Co₂WV₃Ge₃ (#38)
functional: AM05
density of states within about 0.2 eV of the Fermi level: 0.916 states/eV per atom

Hf₄C₃N (#65)
functional: LDA (VWN)
density of states within about 0.2 eV of the Fermi level: 0.173 states/eV per atom

Cd7Cu (Cmmm)
functional: DFT (r2SCAN)
density of states within about 0.2 eV of the Fermi level: 0.281 states/eV per atom

Sn₂Ir (#225), +0.75% isotropic strain within the (110) plane
functional: hybrid DFT (HSE06)
density of states within about 0.2 eV of the Fermi level: 0.347 states/eV per atom
mean Fermi velocity: 8.880 10⁵ m/s

Rb2CuPo2 (Ibam)
functional: hybrid DFT (HSE06)
density of states within about 0.2 eV of the Fermi level: 0.637 states/eV per atom

HfGaS2 (R-3m)
functional: DFT (LDA)
density of states within about 0.2 eV of the Fermi level: 0.458 states/eV per atom
mean Fermi velocity: 5.428 10⁵ m/s

SnFe₂Si (#123)
functional: vdW-DF2
density of states within about 0.2 eV of the Fermi level: 0.475 states/eV per atom
mean Fermi velocity: 2.879 10⁵ m/s

NbF₄ (#139), (001) in-plane biaxial strain of +3%, no out-of-plane cell relaxation
functional: rVV10
density of states within about 0.2 eV of the Fermi level: 0.501 states/eV per atom
energy relative to the unstrained cell: 19.53 meV/atom
mean in-plane stress, positive in tension: 7.409 GPa

Ru₃WTi₂Ta₂ (#99)
functional: rMS-RPBEl
density of states within about 0.2 eV of the Fermi level: 0.437 states/eV per atom

Zr2TaMn3 (P4/mmm)
functional: WC
density of states within about 0.2 eV of the Fermi level: 0.929 states/eV per atom
spin polarisation near the Fermi level: -19.52 %

LiO2 (Fm-3m)
functional: DFT (r2SCAN)
density of states within about 0.2 eV of the Fermi level: 0.694 states/eV per atom
mean Fermi velocity: 6.158 10⁵ m/s
energy relative to the Pnnm structure: 1098 meV/atom

Al₃Rh₃Co₂ (#123)
functional: SOGGA
density of states within about 0.2 eV of the Fermi level: 0.858 states/eV per atom
spin polarisation near the Fermi level: -63.99 %
largest spin moment on one atom: 1.391 μB

In2B2P3As (P3m1)
functional: DFT (PBEsol)
remark: doubtful: it relaxed to a cell whose proportions differ from the given one's by over 8%
density of states within about 0.2 eV of the Fermi level: 0.409 states/eV per atom

Ta₅C₃P₂ (#166)
functional: hybrid DFT (HSE06)
density of states within about 0.2 eV of the Fermi level: 0.210 states/eV per atom

In₅CN₄ (#87)
functional: DFT (r2SCAN)
density of states within about 0.2 eV of the Fermi level: 0.465 states/eV per atom

GaNi₂Ti (#123)
functional: hybrid DFT (HSE06)
density of states within about 0.2 eV of the Fermi level: 0.485 states/eV per atom
mean Fermi velocity: 3.806 10⁵ m/s
shear modulus (Hill average): 62.59 GPa
Young's modulus (Hill average): 166.4 GPa
elastic constant C11: 225.8 GPa
elastic constant C12: 150.3 GPa